Calculated properties

Nb4Mo3Ru [Pmmm], (011)-oriented surface, top layer NbMo, then NbMo and NbMo
functional: DFT-r2SCAN
work function φ: 3.76 eV

Sc3In2Ga [P4/mmm], (001) surface, ending in Sc over Ga
functional: DFT-r2SCAN
work function φ: 3.77 eV